Within PBE+D3, Cd₂SrAs₂ (space group P-3m1) (+2.4% biaxial strain in the (0001) plane) is found to have an energy difference ΔE with respect to the unstrained lattice of 9.337 meV atom⁻¹ and a direction-averaged in-plane stress σip (positive for tension) of 2.307 GPa.
Within DFT (PBEsol), Al₄GaAs₄P (space group R3m) is found to have a volumetric mass density of 3.785 g/cm3, an average nearest-neighbor distance ⟨dNN⟩ of 2.426 angstrom, a cell length a of 3.980 angstrom, a cell parameter along the c axis of 48.77 angstrom and a ⟨d⟩ from the P site to its 4 NNs of 2.401 angstrom.
Hf₅C₂N₃ (space group R-3m) (-2.4% biaxial strain in the (0001) plane) was studied in DFT (PBE), where its DOS within ~0.2 eV of EF equals 0.235 states/eV per atom, its energy difference ΔE with respect to the unstrained lattice equals 24.70 meV atom⁻¹ and its direction-averaged in-plane stress σip (positive for tension) equals -13.91 GPa.
Within DFT (PBEsol), PtH₄ (space group I4₁md) (-1% biaxial strain in the (001) plane) is found to have an ε⊥ (normal to the (001) plane) of 1.640 %.
Al₄Co₁₅ (space group P4/mmm) (-1% biaxial strain in the (001) plane) was studied in DFT (PBEsol), where its DOS within ~0.4 eV of EF equals 1.461 states/eV per atom, its DOS spin polarization near EF equals -66.02 %, its maximum atom-resolved spin moment equals 1.796 μ_B, its energy difference ΔE with respect to the unstrained lattice equals 0.334 meV atom⁻¹ and its direction-averaged in-plane stress σip (positive for tension) equals -0.538 GPa.
Within RPBE, MnCdTe₂ (space group Cm) is found to have a maximum atom-resolved spin moment of 4.059 μ_B.
Within PET-OMAD-S (machine-learned potential), BaTe₂ (space group I4/mcm) (-1% biaxial strain in the (001) plane) is found to have an atomic volume of 36.9 Å³/atom.
A15 V3Ga (space group Pm-3n) was studied in DFT (PBE), where its DOS within ~0.2 eV of EF equals 1.882 states/eV per atom.
Within DFT (PBEsol), Ni₂Fe₃ (space group C2/m) (-0.75% uniaxial strain along [001]) is found to have a largest Ni–ligand distance in the first coordination shell of 2.804 angstrom and a mean lateral strain ε_lat of 0.146 %.
Al₄CoPt (space group P4/mmm) was studied in DFT (PBEsol), where its atomic volume equals 16.0 Å³/atom.
AlCuRu (space group I4mm) was studied in DFT (PBE), where its cell length a equals 3.021 angstrom, its cell parameter along the c axis equals 8.747 angstrom, its volumetric mass density equals 7.968 g/cm3 and its average nearest-neighbor distance ⟨dNN⟩ equals 2.560 angstrom.
Ti₂SrSnO₆ (space group Amm2) was studied in hybrid DFT (HSE06), where its calculated bandgap equals 2.69 eV.